Relaxed structures from a DFT study of the MnP-type NiSi(010) / 7 atomic planes of N-terminated rock-salt TaN(111) / MnP-type NiSi(010) junction

They can include metastable forms and reference structures, such as a clean host or a free molecule. Learned potentials proposed many of the starting structures, and made any amorphous part.

The stack (40 N, 84 Ni, 84 Si and 30 Ta atoms), relaxed in r2SCAN under constraints:
238
Lattice="5.5084 0 0 0 15.4037 0 0 0 45" pbc="T T F"
Si 3.19 0.103 5.424
Ni 5.377 0.978 5.424
Si 1.372 2.67 5.424
Ni 4.693 3.545 5.424
Si 3.19 5.237 5.424
Ni 5.377 6.113 5.424
Si 1.372 7.805 5.424
Ni 4.693 8.68 5.424
Si 3.19 10.372 5.424
Ni 5.377 11.247 5.424
Si 1.372 12.939 5.424
Ni 4.693 13.814 5.424
Ni 1.939 1.059 7.103
Si 4.126 1.934 7.103
Ni 2.623 3.626 7.103
Si 0.436 4.501 7.103
Ni 1.939 6.194 7.103
Si 4.126 7.069 7.103
Ni 2.623 8.761 7.103
Si 0.436 9.636 7.103
Ni 1.939 11.328 7.103
Si 4.126 12.203 7.103
Ni 2.623 13.896 7.103
Si 0.436 14.771 7.103
Si 3.19 0.103 8.781
Ni 5.377 0.978 8.781
Si 1.372 2.67 8.781
Ni 4.693 3.545 8.781
Si 3.19 5.237 8.781
Ni 5.377 6.113 8.781
Si 1.372 7.805 8.781
Ni 4.693 8.68 8.781
Si 3.19 10.372 8.781
Ni 5.377 11.247 8.781
Si 1.372 12.939 8.781
Ni 4.693 13.814 8.781
Si 4.104 1.937 10.427
Ni 2.625 3.672 10.445
Si 0.475 4.569 10.403
Ni 1.946 6.264 10.43
Si 4.132 7.116 10.443
Si 0.457 14.723 10.443
Ni 1.932 1.042 10.452
Ni 2.603 8.783 10.49
Si 0.416 9.622 10.492
Ni 1.944 11.297 10.497
Si 4.13 12.121 10.479
Ni 2.621 13.83 10.464
Si 3.266 0.038 12.025
Si 1.287 2.72 12.012
Ni 4.687 3.642 11.982
Ni 5.389 0.947 12.059
Si 3.21 5.407 12.097
Ni 5.391 6.169 12.114
Ni 4.689 13.719 12.076
Si 1.417 7.815 12.239
Ni 4.701 8.652 12.196
Si 3.161 10.296 12.242
Ni 5.336 11.18 12.214
Si 1.384 12.845 12.201
Ni 1.975 1.038 13.527
Ni 2.687 3.737 13.493
Si 4.093 2.054 13.601
Si 0.45 14.727 13.681
Si 0.249 4.674 13.838
Ni 2.641 13.956 13.819
Ni 1.974 6.141 13.942
Si 4.163 7.081 13.942
Ni 1.905 11.164 13.923
Si 4.063 12.195 13.947
Si 0.326 9.562 14.013
Ni 2.543 8.662 14.06
Si 1.34 2.724 14.832
Ni 5.458 1.009 14.982
Si 1.134 12.814 15.121
Si 3.327 0.428 15.3
Ni 4.773 3.401 15.425
Ni 4.652 13.986 15.415
Si 2.954 4.816 15.579
Ni 5.155 11.183 15.599
Ni 5.021 5.943 15.658
Si 1.367 7.475 15.667
Ni 4.764 8.535 15.682
Si 3.045 10.205 15.718
Ta 1.357 14.655 16.766
N 2.649 0.859 16.938
N 2.314 4.431 17.229
Ta 1.447 2.528 17.289
N 2.055 7.27 17.333
N 5.012 2.615 17.425
N 2.391 10.247 17.399
N 5.045 14.761 17.467
N 5.061 5.641 17.583
N 5.046 8.714 17.601
N 5.078 11.718 17.582
N 2.28 13.202 17.596
Ta 3.932 7.175 18.098
Ta 4.105 13.31 18.38
Ta 4.167 1.089 18.615
Ta 4.085 3.978 18.615
Ta 1.264 5.616 18.608
Ta 1.327 8.878 18.603
Ta 1.325 11.67 18.641
Ta 4.145 10.239 18.748
N 2.55 2.532 19.07
N 3.202 5.737 19.707
N 3.217 8.514 19.73
N 0.362 0.947 19.83
N 3.157 11.914 19.81
N 3.267 14.861 19.823
N 0.344 4.194 19.871
N 0.47 7.174 19.904
N 0.359 13.224 19.913
N 0.408 10.095 20.039
Ta 2.224 1.162 20.708
Ta 2.343 3.954 20.839
Ta 4.925 2.555 20.939
Ta 4.919 11.643 21.032
Ta 2.379 10.24 21.066
Ta 2.219 13.359 21.076
Ta 5.014 14.783 21.13
Ta 4.869 5.733 21.176
Ta 2.307 7.18 21.162
Ta 4.898 8.533 21.268
N 1.445 15.005 22.079
N 1.309 2.5 22.163
N 1.377 5.499 22.171
N 4.061 1.145 22.294
N 4.032 3.98 22.333
N 1.308 11.755 22.283
N 1.337 8.7 22.352
N 4.062 13.074 22.37
N 4.05 10.308 22.502
N 4.691 7.106 22.919
Ta 3.165 14.857 23.307
Ta 0.511 4.054 23.443
Ta 3.159 5.668 23.417
Ta 0.451 0.8 23.484
Ta 3.179 8.568 23.526
Ta 0.455 13.46 23.483
Ta 0.48 10.217 23.577
Ta 3.339 2.484 23.886
Ta 3.31 11.821 23.999
N 2.244 0.975 24.461
N 2.198 4.01 24.462
N 2.23 13.407 24.497
N 2.214 10.276 24.636
N 5.188 2.408 24.705
Ta 0.369 7.111 24.655
N 2.325 7.063 24.689
N 4.855 14.857 24.677
N 4.945 5.246 24.806
N 5.195 11.877 24.783
N 4.873 8.944 24.938
Si 4.153 14.849 26.336
Ni 2.477 1.105 26.382
Si 0.37 2.176 26.372
Ni 2.184 3.73 26.389
Si 4.278 4.836 26.445
Si 0.373 12.095 26.437
Ni 2.011 13.757 26.413
Ni 2.534 11.09 26.461
Ni 2.498 6.275 26.609
Si 4.165 9.403 26.569
Ni 1.959 8.698 26.875
Si 0.415 7.047 27.115
Si 1.335 0.02 27.956
Ni 4.671 0.978 27.96
Si 3.162 12.826 28.023
Ni 5.339 13.743 27.975
Si 3.115 2.61 28.055
Ni 5.299 3.538 28.068
Ni 4.625 11.154 28.104
Si 1.438 5.063 28.162
Si 1.302 10.385 28.195
Si 3.215 7.711 28.328
Ni 5.348 8.699 28.426
Ni 4.582 5.978 28.451
Ni 2.557 0.982 29.735
Si 0.351 1.841 29.73
Ni 1.913 13.859 29.73
Si 4.114 14.728 29.689
Si 0.349 12.201 29.772
Ni 1.869 3.508 29.852
Si 4.042 4.299 29.867
Si 0.477 6.987 29.936
Ni 1.894 8.75 29.923
Si 4.004 9.657 29.915
Ni 2.548 11.349 29.855
Ni 2.577 6.066 29.96
Si 1.341 0.034 31.451
Ni 4.658 0.878 31.461
Si 3.131 2.544 31.499
Ni 5.314 3.415 31.52
Si 1.284 5.116 31.542
Ni 4.64 6.014 31.495
Si 3.164 7.744 31.529
Ni 5.329 8.639 31.496
Si 1.292 10.365 31.512
Ni 4.626 11.239 31.506
Si 3.122 12.941 31.472
Ni 5.314 13.77 31.46
Ni 2.567 0.994 33.17
Si 0.38 1.869 33.17
Ni 1.883 3.562 33.17
Si 4.07 4.437 33.17
Ni 2.567 6.129 33.17
Si 0.38 7.004 33.17
Ni 1.883 8.696 33.17
Si 4.07 9.571 33.17
Ni 2.567 11.263 33.17
Si 0.38 12.139 33.17
Ni 1.883 13.831 33.17
Si 4.07 14.706 33.17
Si 1.315 0.038 34.848
Ni 4.637 0.913 34.848
Si 3.134 2.605 34.848
Ni 5.321 3.48 34.848
Si 1.315 5.173 34.848
Ni 4.637 6.048 34.848
Si 3.134 7.74 34.848
Ni 5.321 8.615 34.848
Si 1.315 10.307 34.848
Ni 4.637 11.182 34.848
Si 3.134 12.875 34.848
Ni 5.321 13.75 34.848
Ni 2.567 0.994 36.527
Si 0.38 1.869 36.527
Ni 1.883 3.562 36.527
Si 4.07 4.437 36.527
Ni 2.567 6.129 36.527
Si 0.38 7.004 36.527
Ni 1.883 8.696 36.527
Si 4.07 9.571 36.527
Ni 2.567 11.263 36.527
Si 0.38 12.139 36.527
Ni 1.883 13.831 36.527
Si 4.07 14.706 36.527

The stack (40 N, 84 Ni, 84 Si and 30 Ta atoms), relaxed in r2SCAN under constraints:
238
Lattice="5.5084 0 0 0 15.4037 0 0 0 45" pbc="T T F"
Si 3.19 0.103 5.958
Ni 5.377 0.978 5.958
Si 1.372 2.67 5.958
Ni 4.693 3.545 5.958
Si 3.19 5.237 5.958
Ni 5.377 6.113 5.958
Si 1.372 7.805 5.958
Ni 4.693 8.68 5.958
Si 3.19 10.372 5.958
Ni 5.377 11.247 5.958
Si 1.372 12.939 5.958
Ni 4.693 13.814 5.958
Ni 1.939 1.059 7.637
Si 4.126 1.934 7.637
Ni 2.623 3.626 7.637
Si 0.436 4.501 7.637
Ni 1.939 6.194 7.637
Si 4.126 7.069 7.637
Ni 2.623 8.761 7.637
Si 0.436 9.636 7.637
Ni 1.939 11.328 7.637
Si 4.126 12.203 7.637
Ni 2.623 13.896 7.637
Si 0.436 14.771 7.637
Si 3.19 0.103 9.315
Ni 5.377 0.978 9.315
Si 1.372 2.67 9.315
Ni 4.693 3.545 9.315
Si 3.19 5.237 9.315
Ni 5.377 6.113 9.315
Si 1.372 7.805 9.315
Ni 4.693 8.68 9.315
Si 3.19 10.372 9.315
Ni 5.377 11.247 9.315
Si 1.372 12.939 9.315
Ni 4.693 13.814 9.315
Si 0.468 4.558 10.942
Ni 1.931 1.035 10.989
Si 4.096 1.929 10.955
Ni 2.62 3.66 10.989
Ni 1.946 6.259 10.965
Si 4.129 7.129 10.986
Ni 2.602 8.796 11.023
Si 0.41 9.64 11.033
Ni 1.946 11.307 11.025
Si 4.138 12.136 11.013
Ni 2.634 13.838 10.979
Si 0.46 14.713 10.972
Si 1.275 2.686 12.549
Ni 4.683 3.607 12.524
Si 3.256 0.017 12.57
Ni 5.366 0.924 12.562
Si 3.218 5.374 12.618
Ni 5.391 6.166 12.633
Ni 4.712 13.729 12.63
Ni 4.703 8.691 12.75
Si 1.402 12.877 12.713
Si 1.4 7.833 12.754
Si 3.146 10.349 12.795
Ni 5.347 11.218 12.754
Ni 2.678 3.696 14.033
Ni 1.912 0.974 14.059
Si 4.045 1.963 14.157
Si 0.314 4.611 14.322
Si 0.449 14.692 14.289
Ni 1.961 6.135 14.416
Si 4.144 7.063 14.429
Ni 2.635 13.924 14.38
Ni 2.589 8.696 14.524
Si 0.416 9.653 14.528
Ni 1.921 11.335 14.51
Si 4.098 12.252 14.462
Si 1.337 2.627 15.369
Ni 5.301 0.975 15.61
Si 3.095 0.27 15.916
Ni 4.762 3.399 15.876
Si 2.982 4.838 16.04
Si 1.379 12.983 16.048
Ni 4.726 13.987 16.023
Ni 5.076 5.943 16.096
Si 1.382 7.498 16.113
Ni 4.783 8.569 16.103
Si 3.107 10.229 16.149
Ni 5.249 11.321 16.071
N 2.387 0.729 17.546
N 2.315 4.427 17.678
N 2.065 13.201 17.702
Ta 1.383 2.562 17.83
N 4.935 2.611 17.796
N 2.072 7.266 17.779
N 2.405 10.221 17.807
N 5.046 14.802 17.848
N 5.062 5.664 18.022
N 5.015 8.698 18.023
N 5.03 11.67 17.988
Ta 3.95 13.256 18.486
Ta 3.921 7.19 18.599
Ta 1.272 14.861 18.907
Ta 4.081 1.106 18.958
Ta 1.241 5.62 19.041
Ta 1.3 8.874 19
Ta 1.296 11.617 19.001
Ta 4.101 4.006 19.067
Ta 4.095 10.22 19.178
N 2.569 2.568 19.566
N 3.21 14.769 19.982
N 0.414 0.973 20.133
N 3.197 12.003 20.114
N 3.228 5.694 20.152
N 3.198 8.529 20.191
N 0.444 13.322 20.202
N 0.374 4.175 20.313
N 0.443 7.174 20.321
N 0.306 10.072 20.406
Ta 2.362 1.141 21.216
Ta 4.953 2.494 21.322
Ta 2.391 3.94 21.309
Ta 2.246 10.294 21.354
Ta 5.041 11.718 21.409
Ta 4.881 14.838 21.419
Ta 2.335 7.118 21.546
Ta 2.341 13.434 21.453
Ta 4.917 5.719 21.646
Ta 5.036 8.511 21.777
N 1.344 14.982 22.445
N 1.282 2.499 22.581
N 1.407 5.48 22.614
N 1.393 11.853 22.571
N 1.39 8.727 22.655
N 3.993 10.216 22.662
N 4.103 13.163 22.675
N 4.043 1.159 22.754
N 4.058 3.936 22.778
N 4.71 7.141 23.415
Ta 3.115 14.839 23.737
Ta 0.426 13.407 23.844
Ta 0.425 0.796 23.881
Ta 0.487 4.058 23.877
Ta 3.175 5.696 23.87
Ta 3.093 8.585 23.87
Ta 3.155 11.767 24.104
Ta 3.328 2.499 24.387
N 2.214 0.96 24.883
N 2.199 4.032 24.901
N 4.98 11.875 24.888
N 2.182 13.359 24.903
N 2.215 10.316 25.017
N 2.248 7.059 25.06
N 4.869 14.831 25.086
N 5.205 2.404 25.151
Ta 0.305 7.145 25.195
N 4.946 5.243 25.256
N 4.611 8.814 25.547
Ta 0.394 10.422 25.719
Ni 2.496 1.138 26.803
Si 0.385 2.199 26.818
Ni 2.239 3.731 26.827
Si 4.215 14.872 26.767
Si 4.305 4.857 26.906
Ni 2.105 13.895 26.885
Ni 2.486 6.272 27.06
Ni 2.608 11.092 27.07
Si 3.933 9.246 27.185
Si 0.618 12.263 27.364
Ni 1.802 8.665 27.503
Si 0.412 6.95 27.653
Ni 4.717 1.012 28.425
Si 1.426 0.112 28.472
Si 3.097 2.593 28.542
Ni 5.286 3.532 28.542
Si 3.197 12.882 28.537
Si 1.502 5 28.647
Ni 5.355 13.913 28.562
Ni 4.619 11.122 28.666
Si 1.302 10.351 28.804
Si 3.168 7.62 28.883
Ni 4.573 5.937 28.991
Ni 5.285 8.636 28.958
Si 0.335 1.859 30.245
Si 4.099 14.782 30.243
Ni 2.559 1.022 30.289
Si 0.367 12.232 30.284
Ni 1.924 13.897 30.271
Ni 1.869 3.505 30.37
Si 4.05 4.266 30.387
Ni 1.871 8.727 30.426
Ni 2.571 11.358 30.409
Ni 2.573 6.032 30.503
Si 0.464 6.954 30.472
Si 3.994 9.635 30.46
Si 1.336 0.051 31.992
Ni 4.657 0.891 31.995
Si 3.128 2.558 32.042
Ni 4.635 6.001 32.04
Ni 5.328 8.632 32.033
Si 1.295 10.354 32.042
Ni 4.639 11.247 32.021
Si 3.13 12.956 32.006
Ni 5.316 13.78 31.988
Ni 5.314 3.409 32.054
Si 1.277 5.105 32.081
Si 3.156 7.736 32.057
Ni 2.567 0.994 33.704
Si 0.38 1.869 33.704
Ni 1.883 3.562 33.704
Si 4.07 4.437 33.704
Ni 2.567 6.129 33.704
Si 0.38 7.004 33.704
Ni 1.883 8.696 33.704
Si 4.07 9.571 33.704
Ni 2.567 11.263 33.704
Si 0.38 12.139 33.704
Ni 1.883 13.831 33.704
Si 4.07 14.706 33.704
Si 1.315 0.038 35.382
Ni 4.637 0.913 35.382
Si 3.134 2.605 35.382
Ni 5.321 3.48 35.382
Si 1.315 5.173 35.382
Ni 4.637 6.048 35.382
Si 3.134 7.74 35.382
Ni 5.321 8.615 35.382
Si 1.315 10.307 35.382
Ni 4.637 11.182 35.382
Si 3.134 12.875 35.382
Ni 5.321 13.75 35.382
Ni 2.567 0.994 37.061
Si 0.38 1.869 37.061
Ni 1.883 3.562 37.061
Si 4.07 4.437 37.061
Ni 2.567 6.129 37.061
Si 0.38 7.004 37.061
Ni 1.883 8.696 37.061
Si 4.07 9.571 37.061
Ni 2.567 11.263 37.061
Si 0.38 12.139 37.061
Ni 1.883 13.831 37.061
Si 4.07 14.706 37.061

One of the parted halves (40 N, 42 Ni, 42 Si and 30 Ta atoms), relaxed in r2SCAN with the first 36 atoms held:
154
Lattice="5.5084 0 0 0 15.4037 0 0 0 45" pbc="T T F"
Ni 2.598 0.992 34.101
Si 0.411 1.867 34.101
Ni 1.914 3.56 34.101
Si 4.101 4.435 34.101
Ni 2.598 6.127 34.101
Si 0.411 7.002 34.101
Ni 1.914 8.694 34.101
Si 4.101 9.569 34.101
Ni 2.598 11.261 34.101
Si 0.411 12.137 34.101
Ni 1.914 13.829 34.101
Si 4.101 14.704 34.101
Si 1.346 0.036 35.779
Ni 4.668 0.911 35.779
Si 3.165 2.603 35.779
Ni 5.352 3.478 35.779
Si 1.346 5.171 35.779
Ni 4.668 6.046 35.779
Si 3.165 7.738 35.779
Ni 5.352 8.613 35.779
Si 1.346 10.305 35.779
Ni 4.668 11.18 35.779
Si 3.165 12.873 35.779
Ni 5.352 13.748 35.779
Ni 2.598 0.992 37.458
Si 0.411 1.867 37.458
Ni 1.914 3.56 37.458
Si 4.101 4.435 37.458
Ni 2.598 6.127 37.458
Si 0.411 7.002 37.458
Ni 1.914 8.694 37.458
Si 4.101 9.569 37.458
Ni 2.598 11.261 37.458
Si 0.411 12.137 37.458
Ni 1.914 13.829 37.458
Si 4.101 14.704 37.458
N 2.198 0.907 18.282
N 4.897 2.569 18.362
N 2.175 4.207 18.356
N 2.165 13.306 18.356
N 4.948 14.845 18.424
N 4.939 5.67 18.496
N 2.135 7.183 18.506
N 4.927 8.668 18.504
N 2.165 10.191 18.539
N 4.955 11.753 18.464
Ta 1.301 2.539 18.798
Ta 1.249 11.793 19.219
Ta 3.982 13.322 19.169
Ta 1.199 14.912 19.222
Ta 1.156 5.578 19.316
Ta 3.91 7.151 19.273
Ta 1.13 8.716 19.342
Ta 4.035 1.141 19.497
Ta 4.017 3.981 19.554
Ta 3.96 10.258 19.609
N 2.602 2.539 20.367
N 0.422 0.956 20.635
N 3.014 11.914 20.585
N 3.097 14.792 20.613
N 3.154 5.674 20.711
N 0.391 13.279 20.68
N 0.395 4.172 20.753
N 0.424 7.182 20.818
N 3.178 8.626 20.752
N 0.447 10.166 20.804
Ta 4.943 2.517 21.83
Ta 2.399 1.102 21.88
Ta 2.448 3.985 21.924
Ta 4.848 11.716 21.886
Ta 2.446 10.293 22.013
Ta 2.337 13.278 22.001
Ta 4.869 14.802 22.01
Ta 2.353 7.175 22.104
Ta 4.921 5.741 22.162
Ta 4.944 8.58 22.224
N 1.366 14.913 22.953
N 1.265 2.516 23.078
N 1.413 5.531 23.143
N 1.228 11.77 23.126
N 1.402 8.747 23.247
N 4.096 1.185 23.278
N 4.091 3.951 23.304
N 4.091 13.099 23.308
N 4.1 10.348 23.412
N 4.757 7.136 23.876
Ta 3.165 14.867 24.224
Ta 0.428 0.819 24.384
Ta 0.472 4.066 24.38
Ta 3.205 5.714 24.379
Ta 3.227 8.584 24.437
Ta 0.454 13.471 24.411
Ta 0.478 10.273 24.461
Ta 3.342 2.517 24.929
Ta 3.351 11.818 24.964
N 2.234 0.971 25.367
N 2.212 4.051 25.389
N 2.226 13.396 25.389
N 2.235 10.296 25.533
Ta 0.405 7.146 25.611
N 2.361 7.111 25.63
N 4.861 14.851 25.594
N 5.23 2.413 25.673
N 5.238 11.88 25.73
N 4.97 5.275 25.761
N 4.91 8.972 25.865
Ni 2.513 1.106 27.296
Si 0.417 2.173 27.318
Ni 2.242 3.724 27.31
Ni 2.048 13.755 27.322
Si 4.176 14.845 27.257
Si 4.313 4.836 27.392
Ni 2.565 11.084 27.375
Si 0.415 12.097 27.375
Si 4.203 9.412 27.493
Ni 2.532 6.276 27.553
Ni 1.994 8.698 27.813
Si 0.453 7.042 28.071
Si 1.374 0.014 28.878
Ni 4.705 0.969 28.893
Si 3.188 12.83 28.944
Ni 5.369 13.745 28.902
Si 3.153 2.602 28.987
Ni 5.338 3.532 29.013
Ni 4.654 11.16 29.038
Si 1.476 5.051 29.096
Si 1.335 10.392 29.121
Si 3.255 7.713 29.263
Ni 4.61 5.973 29.393
Ni 5.383 8.71 29.36
Si 4.145 14.725 30.62
Ni 2.589 0.979 30.662
Si 0.386 1.833 30.663
Si 0.381 12.203 30.703
Ni 1.944 13.859 30.663
Ni 1.901 3.504 30.786
Si 4.07 4.294 30.804
Si 4.035 9.66 30.847
Ni 2.578 11.352 30.783
Ni 2.607 6.064 30.895
Si 0.51 6.99 30.867
Ni 1.927 8.753 30.852
Si 1.373 0.033 32.382
Ni 4.689 0.875 32.392
Si 3.163 2.54 32.432
Ni 4.672 6.014 32.424
Ni 5.361 8.64 32.426
Si 1.324 10.365 32.442
Ni 4.657 11.24 32.437
Si 3.153 12.941 32.403
Ni 5.345 13.769 32.391
Ni 5.346 3.412 32.454
Si 1.314 5.114 32.474
Si 3.195 7.744 32.459

One of the parted halves (40 N, 42 Ni, 42 Si and 30 Ta atoms), relaxed in r2SCAN with the first 36 atoms held:
154
Lattice="5.5084 0 0 0 15.4037 0 0 0 45" pbc="T T F"
Ni 2.598 0.992 34.101
Si 0.411 1.867 34.101
Ni 1.914 3.56 34.101
Si 4.101 4.435 34.101
Ni 2.598 6.127 34.101
Si 0.411 7.002 34.101
Ni 1.914 8.694 34.101
Si 4.101 9.569 34.101
Ni 2.598 11.261 34.101
Si 0.411 12.137 34.101
Ni 1.914 13.829 34.101
Si 4.101 14.704 34.101
Si 1.346 0.036 35.779
Ni 4.668 0.911 35.779
Si 3.165 2.603 35.779
Ni 5.352 3.478 35.779
Si 1.346 5.171 35.779
Ni 4.668 6.046 35.779
Si 3.165 7.738 35.779
Ni 5.352 8.613 35.779
Si 1.346 10.305 35.779
Ni 4.668 11.18 35.779
Si 3.165 12.873 35.779
Ni 5.352 13.748 35.779
Ni 2.598 0.992 37.458
Si 0.411 1.867 37.458
Ni 1.914 3.56 37.458
Si 4.101 4.435 37.458
Ni 2.598 6.127 37.458
Si 0.411 7.002 37.458
Ni 1.914 8.694 37.458
Si 4.101 9.569 37.458
Ni 2.598 11.261 37.458
Si 0.411 12.137 37.458
Ni 1.914 13.829 37.458
Si 4.101 14.704 37.458
N 2.183 0.951 18.337
N 2.167 13.31 18.347
N 4.951 2.553 18.37
N 2.176 4.161 18.438
N 4.955 11.741 18.439
N 4.929 14.839 18.434
N 4.94 5.663 18.488
N 2.131 7.167 18.501
N 4.931 8.655 18.5
N 2.163 10.174 18.52
Ta 1.289 2.534 19.026
Ta 1.262 11.781 19.175
Ta 4.004 13.281 19.216
Ta 1.21 14.888 19.212
Ta 1.154 5.579 19.322
Ta 3.91 7.146 19.263
Ta 1.133 8.711 19.341
Ta 4.041 1.115 19.426
Ta 4.018 3.996 19.549
Ta 3.974 10.255 19.61
N 2.808 2.473 20.529
N 0.418 0.975 20.621
N 2.967 11.895 20.574
N 3.038 14.804 20.596
N 0.413 4.13 20.742
N 3.164 5.675 20.714
N 3.182 8.619 20.75
N 0.365 13.275 20.656
N 0.424 7.164 20.819
N 0.437 10.165 20.792
Ta 4.87 2.508 21.796
Ta 2.448 4.009 21.942
Ta 4.841 11.725 21.86
Ta 2.357 1.014 21.968
Ta 2.441 10.294 22.001
Ta 2.334 13.273 21.993
Ta 4.807 14.823 21.989
Ta 2.354 7.167 22.108
Ta 4.914 5.725 22.174
Ta 4.937 8.574 22.219
N 1.281 14.858 22.938
N 1.208 2.508 23.05
N 1.401 5.533 23.147
N 1.209 11.765 23.117
N 1.405 8.744 23.235
N 4.092 1.205 23.298
N 4.079 3.933 23.305
N 4.106 13.116 23.303
N 4.103 10.338 23.392
N 4.758 7.136 23.871
Ta 3.122 14.873 24.22
Ta 0.431 0.826 24.392
Ta 0.473 4.043 24.377
Ta 3.209 5.712 24.389
Ta 3.223 8.578 24.434
Ta 0.464 13.469 24.43
Ta 0.479 10.261 24.457
Ta 3.356 11.811 24.933
Ta 3.355 2.505 24.97
N 2.22 0.974 25.388
N 2.209 4.042 25.383
N 2.222 13.363 25.398
N 2.238 10.296 25.522
Ta 0.403 7.134 25.609
N 2.357 7.106 25.63
N 4.859 14.846 25.584
N 5.246 2.409 25.693
N 5.234 11.869 25.724
N 4.966 5.264 25.755
N 4.907 8.968 25.857
Si 4.174 14.84 27.249
Ni 2.522 1.104 27.308
Si 0.427 2.168 27.336
Ni 2.244 3.722 27.315
Ni 2.041 13.752 27.324
Si 4.313 4.834 27.392
Ni 2.561 11.079 27.368
Si 0.409 12.088 27.37
Si 4.198 9.408 27.487
Ni 2.53 6.273 27.551
Ni 1.99 8.693 27.814
Si 0.448 7.04 28.067
Si 1.37 0.008 28.881
Ni 4.703 0.963 28.896
Si 3.184 12.826 28.943
Ni 5.364 13.74 28.897
Si 3.16 2.605 28.991
Ni 5.341 3.534 29.018
Ni 4.652 11.156 29.035
Si 1.476 5.055 29.1
Si 1.336 10.39 29.118
Si 3.253 7.711 29.264
Ni 4.611 5.973 29.395
Ni 5.38 8.708 29.356
Si 4.143 14.72 30.618
Ni 2.588 0.977 30.661
Si 0.386 1.831 30.665
Si 0.378 12.201 30.7
Ni 1.942 13.856 30.663
Ni 1.9 3.503 30.786
Si 4.069 4.295 30.806
Ni 1.926 8.753 30.849
Si 4.035 9.66 30.846
Ni 2.577 11.35 30.783
Ni 2.608 6.065 30.897
Si 0.51 6.991 30.867
Si 1.373 0.032 32.382
Ni 4.689 0.874 32.391
Si 3.161 2.538 32.431
Ni 4.671 6.014 32.425
Ni 5.361 8.64 32.427
Si 1.324 10.364 32.442
Ni 4.657 11.238 32.437
Si 3.153 12.94 32.403
Ni 5.344 13.768 32.391
Ni 5.346 3.412 32.454
Si 1.313 5.114 32.475
Si 3.194 7.746 32.459

One of the parted halves (42 Ni and 42 Si atoms), relaxed in r2SCAN with the first 36 atoms held:
84
Lattice="5.5084 0 0 0 15.4037 0 0 0 45" pbc="T T F"
Si 3.19 0.103 6.5
Ni 5.377 0.978 6.5
Si 1.372 2.67 6.5
Ni 4.693 3.545 6.5
Si 3.19 5.237 6.5
Ni 5.377 6.112 6.5
Si 1.372 7.805 6.5
Ni 4.693 8.68 6.5
Si 3.19 10.372 6.5
Ni 5.377 11.247 6.5
Si 1.372 12.939 6.5
Ni 4.693 13.814 6.5
Ni 1.939 1.059 8.179
Si 4.126 1.934 8.179
Ni 2.623 3.626 8.179
Si 0.436 4.501 8.179
Ni 1.939 6.194 8.179
Si 4.126 7.069 8.179
Ni 2.623 8.761 8.179
Si 0.436 9.636 8.179
Ni 1.939 11.328 8.179
Si 4.126 12.203 8.179
Ni 2.623 13.896 8.179
Si 0.436 14.771 8.179
Si 3.19 0.103 9.857
Ni 5.377 0.978 9.857
Si 1.372 2.67 9.857
Ni 4.693 3.545 9.857
Si 3.19 5.237 9.857
Ni 5.377 6.112 9.857
Si 1.372 7.805 9.857
Ni 4.693 8.68 9.857
Si 3.19 10.372 9.857
Ni 5.377 11.247 9.857
Si 1.372 12.939 9.857
Ni 4.693 13.814 9.857
Ni 1.941 1.068 11.532
Si 4.115 1.933 11.521
Ni 2.621 3.635 11.532
Si 0.447 4.501 11.521
Ni 1.941 6.203 11.532
Si 4.116 7.068 11.521
Ni 2.621 8.77 11.533
Si 0.446 9.636 11.521
Ni 1.942 11.337 11.532
Si 4.115 12.202 11.521
Ni 2.621 13.905 11.532
Si 0.447 14.771 11.521
Si 3.201 0.108 13.211
Ni 5.379 0.978 13.178
Si 1.363 2.675 13.212
Ni 4.693 3.544 13.177
Si 3.202 5.242 13.21
Ni 5.379 6.113 13.178
Si 1.363 7.81 13.212
Ni 4.693 8.679 13.178
Si 3.201 10.377 13.212
Ni 5.379 11.247 13.177
Si 1.363 12.944 13.212
Ni 4.693 13.814 13.177
Ni 1.952 1.059 14.867
Si 4.127 1.951 14.879
Ni 2.613 3.625 14.866
Si 0.436 4.518 14.878
Ni 1.952 6.192 14.866
Si 4.127 7.084 14.88
Ni 2.614 8.76 14.868
Si 0.438 9.654 14.879
Ni 1.953 11.329 14.868
Si 4.128 12.221 14.879
Ni 2.613 13.895 14.866
Si 0.437 14.787 14.878
Ni 5.379 0.953 16.42
Ni 4.694 3.521 16.421
Ni 5.378 6.086 16.421
Ni 4.695 8.655 16.42
Ni 5.38 11.225 16.42
Ni 4.694 13.79 16.421
Si 3.266 0.128 16.492
Si 1.299 2.696 16.491
Si 3.264 5.262 16.494
Si 1.299 7.828 16.49
Si 3.269 10.398 16.491
Si 1.3 12.967 16.494
